Relaxed structures from a DFT study of Sb on Al's site at the Sb core of the 30° Shockley partial in AlSb (F-43m)

They can include metastable forms and reference structures, such as a clean host or a free molecule. Learned potentials proposed many of the starting structures, and made any amorphous part.

The defect in the dipole's cell (Al287Sb289), relaxed in r2SCAN:
576
Lattice="23.3494 -21.4254 1.0394 22.1577 21.4254 -0.9375 0 0 17.4789" pbc="T T T"
Sb 13.613 10.254 -0.4
Al 16.155 11.133 -0.263
Al 31.297 11.131 -0.326
Sb 18.731 6.685 -0.212
Sb 26.308 6.671 -0.179
Al 21.26 7.565 -0.176
Al 28.822 7.558 -0.239
Sb 21.23 10.24 -0.19
Sb 28.788 10.23 -0.244
Al 23.755 11.125 -0.184
Sb 16.181 13.814 -0.234
Al 18.72 14.698 -0.155
Al 26.275 14.689 -0.179
Al 18.801 4.012 -0.14
Al 26.383 3.998 -0.119
Sb 23.755 13.802 -0.145
Sb 18.782 17.374 -0.061
Sb 26.302 17.366 -0.092
Al 24.001 0.435 0.038
Al 16.567 0.454 0.047
Al 21.318 18.279 -0.032
Sb 14.11 -0.483 0.134
Al 14.132 -3.166 0.297
Al 29.267 -3.118 0.253
Sb 31.908 -7.562 0.422
Sb 34.458 -3.91 0.417
Al 11.687 -6.854 0.497
Al 34.44 -6.614 0.524
Sb 11.699 -4.225 0.494
Sb 9.145 -7.644 0.651
Al 6.652 -3.156 0.764
Al 37.018 -3.066 0.912
Sb 6.702 -0.458 0.901
Al 4.261 0.493 1.082
Sb 44.845 -0.464 1.201
Al 42.355 0.452 1.252
Sb 4.614 3.147 1.34
Sb 37.181 -0.406 1.371
Al 7.186 4.022 1.404
Sb 7.238 6.698 1.499
Al 37.57 4.08 1.619
Sb 37.615 6.741 1.656
Al 9.793 7.552 1.702
Sb 12.447 3.071 1.829
Sb 35.065 3.257 1.81
Al 32.585 7.614 1.806
Sb 32.57 10.272 1.833
Al 12.344 11.174 1.761
Sb 14.913 6.683 1.868
Sb 30.091 6.68 1.937
Sb 17.43 10.247 1.936
Al 14.973 4.005 1.953
Al 30.155 4.003 2.004
Sb 22.527 6.673 2.017
Al 17.449 7.57 1.96
Al 25.047 7.558 2.007
Sb 25.013 10.232 1.996
Al 19.963 11.13 1.993
Al 27.532 11.115 1.951
Sb 19.976 13.808 2.032
Sb 27.523 13.787 1.988
Sb 10.453 -0.675 2.073
Sb 32.732 -0.454 2.12
Sb 20.078 3.115 2.067
Sb 27.65 3.108 2.069
Al 22.599 4 2.08
Al 22.504 14.698 2.051
Sb 22.555 17.376 2.144
Al 25.08 18.278 2.119
Sb 25.302 -0.459 2.217
Al 20.244 0.447 2.24
Al 27.811 0.435 2.18
Sb 17.741 -0.45 2.285
Al 12.828 0.443 2.271
Sb 20.384 -18.294 2.402
Al 22.9 -17.379 2.374
Sb 22.982 -14.707 2.447
Al 22.989 -6.688 2.448
Sb 22.929 -4.016 2.373
Al 17.877 -3.123 2.401
Al 25.449 -3.129 2.379
Al 17.966 -13.803 2.508
Al 25.513 -13.822 2.459
Sb 17.974 -11.133 2.533
Sb 25.544 -11.146 2.484
Al 28.077 -10.262 2.531
Al 20.489 -10.245 2.485
Sb 20.469 -7.574 2.464
Sb 28.07 -7.584 2.5
Al 15.421 -6.706 2.547
Sb 15.377 -4.032 2.491
Sb 30.56 -4.012 2.481
Al 33.085 -3.077 2.533
Al 30.602 -6.689 2.582
Al 10.413 -3.284 2.631
Al 35.044 0.719 2.621
Sb 33.165 -11.177 2.69
Al 12.936 -10.29 2.671
Sb 12.924 -7.63 2.702
Sb 35.713 -7.555 2.741
Al 7.877 -6.753 2.839
Sb 7.892 -4.088 2.903
Al 38.262 -6.701 2.981
Al 8.167 0.443 3.003
Sb 38.317 -4.023 3.072
Al 40.878 -3.145 3.174
Sb 3.068 -0.463 3.253
Al 0.576 0.463 3.309
Sb 41.123 -0.475 3.416
Al 38.631 0.401 3.513
Sb 8.501 3.075 3.565
Sb 38.791 3.102 3.755
Al 11.08 3.912 3.941
Sb 11.075 6.616 3.916
Al 36.363 7.611 3.861
Al 33.863 4.176 4.006
Sb 33.827 6.813 3.996
Al 13.61 7.554 4.028
Sb 13.611 10.25 3.971
Al 31.309 11.137 4.034
Al 28.832 7.567 4.128
Sb 28.797 10.239 4.125
Al 16.151 11.137 4.109
Sb 16.171 13.821 4.141
Sb 16.264 3.113 4.177
Sb 31.42 3.107 4.177
Al 18.796 4.003 4.234
Al 26.385 3.999 4.248
Sb 18.726 6.678 4.159
Sb 26.318 6.673 4.188
Al 21.256 7.562 4.195
Sb 21.231 10.238 4.179
Al 23.756 11.127 4.185
Sb 23.765 13.805 4.223
Al 18.712 14.699 4.22
Al 26.288 14.695 4.189
Al 31.512 0.411 4.33
Sb 23.875 3.109 4.274
Sb 18.767 17.376 4.321
Sb 26.341 17.375 4.271
Al 21.303 18.282 4.342
Sb 21.542 -0.454 4.413
Sb 29.014 -0.461 4.411
Al 16.436 0.449 4.444
Al 24.043 0.439 4.394
Sb 24.158 -18.285 4.542
Al 21.662 -3.125 4.55
Al 19.132 -17.395 4.604
Al 26.696 -17.38 4.567
Sb 26.778 -14.706 4.646
Al 21.722 -13.817 4.64
Sb 24.256 -7.58 4.643
Sb 19.152 -4.018 4.581
Sb 26.727 -4.024 4.588
Al 29.252 -3.123 4.63
Sb 13.92 -0.472 4.556
Sb 19.206 -14.717 4.677
Al 29.319 -13.821 4.714
Sb 21.746 -11.141 4.668
Sb 29.357 -11.139 4.73
Al 16.718 -10.254 4.729
Al 24.271 -10.255 4.665
Sb 16.699 -7.585 4.716
Al 19.209 -6.69 4.651
Al 26.784 -6.697 4.67
Al 14.106 -3.144 4.67
Sb 14.213 -11.16 4.825
Al 31.899 -10.251 4.85
Sb 31.913 -7.557 4.791
Sb 34.477 -3.907 4.781
Al 11.637 -6.712 4.875
Al 34.448 -6.612 4.891
Sb 11.605 -4.025 4.888
Sb 9.134 -7.62 5.007
Al 6.709 -3.155 5.131
Sb 6.954 -0.471 5.235
Al 35.1 0.719 5.236
Al 37.058 -3.1 5.261
Al 4.436 0.455 5.388
Sb 44.811 -0.459 5.569
Al 42.312 0.452 5.644
Sb 37.41 -0.475 5.722
Sb 4.637 3.128 5.687
Al 7.199 3.999 5.745
Sb 7.248 6.683 5.853
Al 37.596 4.084 5.958
Sb 37.624 6.744 6.026
Sb 35.108 3.234 6.136
Al 9.796 7.548 6.064
Al 12.343 11.175 6.13
Sb 12.407 3.05 6.212
Sb 14.901 6.667 6.241
Al 32.578 7.625 6.206
Sb 32.567 10.281 6.21
Al 14.951 3.983 6.328
Al 30.144 4.009 6.342
Sb 30.085 6.685 6.309
Al 17.441 7.56 6.329
Sb 17.427 10.24 6.302
Al 27.532 11.11 6.323
Sb 20.087 3.117 6.434
Sb 27.641 3.109 6.44
Al 22.606 4.001 6.449
Sb 22.53 6.674 6.385
Al 25.05 7.557 6.373
Sb 25.013 10.23 6.365
Al 19.962 11.125 6.361
Sb 19.98 13.802 6.398
Sb 27.519 13.78 6.361
Al 22.508 14.697 6.415
Sb 32.95 -0.393 6.474
Sb 22.564 17.375 6.502
Al 25.089 18.282 6.471
Sb 17.783 -0.456 6.592
Sb 25.269 -0.462 6.611
Al 20.276 0.448 6.576
Al 27.767 0.436 6.583
Al 22.899 -17.386 6.737
Sb 20.376 -18.294 6.773
Sb 22.981 -14.71 6.815
Al 25.508 -13.813 6.828
Sb 20.467 -7.572 6.842
Al 22.987 -6.69 6.823
Sb 15.389 -4.04 6.836
Sb 22.924 -4.018 6.751
Sb 30.585 -3.989 6.845
Al 17.886 -3.127 6.756
Al 25.443 -3.131 6.754
Al 12.691 0.429 6.775
Al 17.972 -13.799 6.875
Sb 17.976 -11.13 6.908
Sb 25.544 -11.137 6.854
Al 20.49 -10.244 6.858
Al 28.078 -10.248 6.902
Sb 28.079 -7.569 6.87
Al 15.43 -6.712 6.903
Al 30.615 -6.671 6.949
Al 33.116 -3.041 6.89
Al 12.937 -10.296 7.011
Sb 12.931 -7.638 7.006
Sb 33.166 -11.18 7.057
Sb 35.709 -7.553 7.114
Al 7.873 -6.768 7.215
Al 10.389 -3.292 7.175
Sb 7.872 -4.106 7.301
Al 38.256 -6.697 7.363
Sb 38.3 -4.016 7.469
Sb 3.113 -0.457 7.538
Al 8.012 0.469 7.542
Al 40.859 -3.134 7.554
Al 0.617 0.462 7.624
Sb 10.398 -0.669 7.737
Sb 41.04 -0.457 7.82
Al 38.536 0.477 7.964
Sb 8.468 3.102 7.952
Sb 38.777 3.15 8.137
Al 36.359 7.615 8.229
Al 11.062 3.921 8.323
Al 33.861 4.057 8.349
Sb 11.067 6.623 8.288
Sb 13.611 10.25 8.339
Sb 33.85 6.728 8.354
Al 13.606 7.556 8.398
Al 31.298 11.131 8.404
Sb 16.282 3.116 8.541
Sb 31.385 3.135 8.535
Sb 18.733 6.687 8.527
Al 28.823 7.558 8.503
Sb 21.231 10.24 8.549
Sb 28.789 10.231 8.501
Al 16.154 11.131 8.477
Sb 16.18 13.813 8.506
Al 31.599 0.472 8.617
Sb 23.871 3.107 8.648
Al 18.805 4.014 8.598
Al 26.384 3.999 8.622
Sb 26.309 6.671 8.562
Al 21.262 7.566 8.563
Al 23.756 11.125 8.555
Sb 23.756 13.802 8.595
Al 18.72 14.698 8.584
Al 26.277 14.685 8.56
Sb 26.306 17.362 8.639
Sb 29.093 -0.451 8.746
Sb 18.784 17.374 8.678
Al 21.322 18.28 8.705
Sb 21.495 -0.452 8.801
Al 24.003 0.435 8.781
Al 16.588 0.459 8.778
Sb 24.169 -18.287 8.902
Al 26.705 -17.385 8.91
Al 21.648 -3.124 8.923
Sb 14.138 -0.485 8.854
Al 19.135 -17.39 8.977
Sb 19.207 -14.713 9.048
Sb 26.782 -14.71 9.003
Al 21.724 -13.817 9.008
Sb 21.751 -11.141 9.037
Al 24.275 -10.254 9.038
Sb 24.264 -7.578 9.014
Al 19.195 -6.687 9.025
Al 26.791 -6.69 9.04
Sb 19.135 -4.013 8.957
Sb 26.739 -4.015 8.956
Al 14.148 -3.167 9.029
Al 29.267 -3.117 8.993
Al 29.324 -13.829 9.068
Sb 29.357 -11.145 9.094
Al 16.705 -10.253 9.101
Sb 16.681 -7.581 9.092
Sb 14.191 -11.141 9.198
Al 31.898 -10.254 9.216
Sb 31.909 -7.56 9.161
Al 11.692 -6.863 9.236
Sb 11.719 -4.233 9.242
Sb 34.459 -3.909 9.155
Al 34.441 -6.613 9.263
Sb 9.146 -7.643 9.367
Al 6.654 -3.157 9.503
Al 37.018 -3.065 9.65
Sb 6.712 -0.465 9.671
Al 4.27 0.492 9.769
Sb 44.871 -0.462 9.901
Al 42.373 0.45 9.969
Sb 37.181 -0.405 10.106
Sb 4.616 3.144 10.056
Al 7.185 4.026 10.123
Sb 7.237 6.702 10.228
Al 37.571 4.08 10.357
Sb 37.615 6.741 10.397
Al 9.793 7.551 10.438
Sb 35.065 3.258 10.549
Al 32.584 7.618 10.544
Al 12.343 11.174 10.5
Sb 10.472 -0.661 10.639
Sb 12.449 3.073 10.562
Sb 14.914 6.685 10.606
Sb 32.568 10.277 10.569
Al 14.974 4.007 10.689
Al 30.155 4.004 10.745
Sb 30.092 6.68 10.679
Al 17.45 7.571 10.699
Al 25.047 7.56 10.747
Sb 17.43 10.248 10.675
Sb 25.013 10.234 10.736
Al 19.964 11.13 10.733
Al 27.53 11.121 10.695
Sb 27.523 13.795 10.732
Sb 20.078 3.116 10.807
Sb 27.65 3.108 10.81
Al 22.599 4.001 10.821
Sb 22.527 6.674 10.757
Sb 19.976 13.807 10.773
Al 22.504 14.694 10.792
Al 25.075 18.261 10.847
Sb 32.733 -0.454 10.86
Al 27.811 0.436 10.922
Sb 22.55 17.37 10.886
Sb 25.302 -0.459 10.961
Sb 17.734 -0.448 11.029
Al 12.845 0.445 10.973
Al 20.24 0.447 10.983
Sb 20.389 -18.296 11.137
Al 22.904 -17.383 11.094
Sb 22.929 -4.015 11.116
Al 17.877 -3.121 11.141
Al 25.449 -3.129 11.121
Sb 22.985 -14.71 11.182
Al 17.966 -13.802 11.246
Al 25.515 -13.827 11.194
Sb 25.545 -11.149 11.225
Al 20.489 -10.245 11.223
Sb 20.469 -7.573 11.206
Sb 28.07 -7.584 11.24
Al 22.989 -6.688 11.189
Sb 15.377 -4.029 11.234
Sb 30.56 -4.012 11.22
Sb 17.974 -11.133 11.273
Al 28.077 -10.261 11.27
Al 15.42 -6.704 11.287
Al 30.602 -6.689 11.321
Al 10.407 -3.259 11.35
Al 33.086 -3.077 11.272
Sb 33.165 -11.178 11.428
Al 12.935 -10.288 11.413
Sb 12.922 -7.626 11.448
Al 35.045 0.72 11.359
Sb 35.713 -7.555 11.48
Al 7.888 -6.781 11.566
Sb 7.912 -4.126 11.61
Al 38.262 -6.701 11.72
Al 8.26 0.485 11.662
Sb 38.317 -4.022 11.81
Al 40.877 -3.144 11.91
Sb 2.976 -0.47 11.896
Al 0.509 0.486 12.045
Sb 41.132 -0.474 12.137
Al 38.636 0.4 12.243
Sb 8.512 3.1 12.282
Sb 38.793 3.101 12.492
Al 36.362 7.612 12.601
Al 11.09 3.918 12.679
Al 33.864 4.179 12.746
Sb 11.08 6.621 12.654
Sb 33.826 6.817 12.736
Sb 13.612 10.252 12.71
Al 13.614 7.558 12.768
Al 16.152 11.138 12.849
Al 31.312 11.137 12.775
Sb 16.259 3.114 12.915
Sb 31.422 3.107 12.916
Sb 18.728 6.68 12.899
Sb 26.318 6.673 12.928
Al 21.258 7.567 12.934
Al 28.831 7.569 12.868
Sb 21.238 10.246 12.918
Sb 28.798 10.241 12.866
Al 23.765 11.141 12.925
Sb 16.169 13.821 12.88
Al 26.306 14.747 12.93
Sb 23.874 3.109 13.014
Al 18.793 4.004 12.973
Al 26.385 3.999 12.988
Sb 23.785 13.825 12.962
Al 18.709 14.698 12.96
Sb 26.388 17.455 13.01
Al 24.039 0.439 13.136
Al 31.515 0.411 13.07
Sb 18.76 17.375 13.061
Al 21.295 18.275 13.082
Sb 21.536 -0.453 13.156
Sb 29.016 -0.461 13.152
Al 16.407 0.448 13.181
Sb 24.141 -18.277 13.283
Al 19.133 -17.396 13.338
Al 26.681 -17.398 13.269
Sb 19.149 -4.017 13.323
Sb 26.728 -4.024 13.328
Al 21.659 -3.124 13.291
Sb 13.881 -0.47 13.293
Sb 19.207 -14.717 13.414
Sb 26.778 -14.72 13.386
Al 21.722 -13.816 13.372
Al 29.319 -13.827 13.447
Sb 21.746 -11.141 13.405
Al 24.272 -10.257 13.405
Sb 24.257 -7.582 13.383
Al 19.206 -6.689 13.392
Al 26.785 -6.698 13.411
Al 14.094 -3.142 13.409
Al 29.253 -3.123 13.37
Sb 29.356 -11.144 13.469
Al 16.716 -10.251 13.469
Sb 16.695 -7.582 13.457
Sb 31.913 -7.559 13.53
Sb 34.477 -3.908 13.52
Sb 14.212 -11.158 13.567
Al 31.898 -10.254 13.588
Al 11.63 -6.687 13.613
Al 34.447 -6.613 13.629
Sb 11.586 -3.993 13.624
Sb 9.136 -7.623 13.749
Al 6.817 -3.159 13.853
Sb 7.888 -0.727 13.949
Al 37.058 -3.1 13.999
Al 35.105 0.718 13.973
Sb 4.655 0.274 14.172
Sb 44.78 -0.464 14.307
Al 42.287 0.453 14.381
Sb 4.623 3.184 14.432
Sb 37.418 -0.474 14.456
Al 7.224 3.991 14.48
Sb 7.245 6.678 14.59
Al 37.598 4.083 14.696
Sb 37.624 6.743 14.764
Al 9.798 7.546 14.802
Sb 35.11 3.234 14.874
Al 32.578 7.628 14.947
Al 12.342 11.174 14.869
Sb 12.402 3.042 14.953
Sb 14.901 6.664 14.981
Sb 30.086 6.685 15.047
Sb 17.427 10.239 15.041
Sb 32.566 10.285 14.954
Al 14.946 3.979 15.068
Al 30.145 4.009 15.081
Sb 22.528 6.673 15.124
Al 17.44 7.559 15.068
Al 25.048 7.556 15.112
Sb 25.01 10.229 15.104
Al 19.962 11.124 15.1
Al 27.526 11.113 15.058
Sb 19.979 13.801 15.136
Sb 27.512 13.785 15.098
Sb 32.954 -0.393 15.213
Sb 20.082 3.116 15.174
Sb 27.642 3.108 15.179
Al 22.602 4 15.189
Al 22.507 14.694 15.153
Sb 22.559 17.372 15.241
Al 25.08 18.276 15.219
Sb 17.759 -0.455 15.332
Sb 25.27 -0.463 15.35
Al 20.258 0.446 15.315
Al 27.768 0.435 15.322
Sb 20.368 -18.294 15.513
Al 22.885 -17.371 15.476
Sb 22.924 -4.018 15.49
Al 17.875 -3.126 15.496
Al 25.443 -3.132 15.494
Al 12.649 0.415 15.532
Sb 22.976 -14.701 15.554
Al 17.972 -13.8 15.613
Al 25.507 -13.819 15.566
Sb 17.975 -11.131 15.646
Sb 25.546 -11.142 15.593
Al 28.079 -10.253 15.642
Al 20.49 -10.245 15.596
Sb 20.466 -7.573 15.58
Sb 28.08 -7.574 15.609
Al 15.423 -6.707 15.643
Al 22.986 -6.69 15.562
Sb 15.375 -4.034 15.578
Sb 30.586 -3.99 15.584
Al 33.117 -3.042 15.629
Al 12.934 -10.289 15.75
Sb 12.923 -7.628 15.743
Al 30.615 -6.673 15.688
Sb 33.165 -11.182 15.796
Sb 35.707 -7.554 15.853
Al 10.351 -3.255 15.914
Al 7.875 -6.796 15.97
Al 38.254 -6.697 16.102
Sb 7.865 -4.148 16.063
Sb 38.297 -4.016 16.209
Al 40.855 -3.134 16.296
Al 8.055 0.524 16.305
Sb 2.964 -0.459 16.4
Sb 10.376 -0.661 16.594
Sb 41.037 -0.457 16.568
Al 38.533 0.475 16.706
Sb 8.484 3.142 16.702
Sb 38.775 3.149 16.877
Sb 11.072 6.634 17.029
Al 36.359 7.615 16.967
Al 11.081 3.936 17.066
Al 33.862 4.056 17.088
Sb 33.85 6.727 17.093
Al 13.611 7.561 17.138
Sb 16.278 3.113 17.282
Sb 31.386 3.134 17.274
Al 23.851 -20.931 17.425
Al 31.601 0.472 17.355
Sb 23.87 3.107 17.386
Sb 21.491 -0.453 17.534
Sb 29.095 -0.452 17.484
Sb 24.144 -18.272 17.645
Al 19.132 -17.389 17.72
Al 26.686 -17.392 17.689
Sb 26.779 -14.715 17.744
Sb 19.132 -4.014 17.693
Sb 26.739 -4.016 17.694
Al 21.645 -3.124 17.66
Sb 19.205 -14.712 17.788
Al 21.722 -13.814 17.751
Al 29.326 -13.84 17.812
Sb 29.357 -11.154 17.835
Sb 21.75 -11.14 17.777
Al 16.705 -10.253 17.839
Al 24.275 -10.254 17.775
Sb 16.68 -7.581 17.829
Sb 24.264 -7.579 17.751
Al 19.193 -6.687 17.762
Al 26.792 -6.691 17.778
Sb 14.19 -11.141 17.934
Al 31.897 -10.258 17.957
